DFT results

Q: What does HSE06 give for neutral interstitial W in trigonal W₃NbSe₅Te₃ [P3m1] (36-atom supercell, elemental reference states) (remark: doubtful: it includes the strain energy of another functional's geometry)?
A: The defect formation energy is 3.53 eV.

Task: estimate the WC result for tetragonal TlCd₂AgS₄ [I4̄2m].
Answer: volume 25.3 Å³ per atom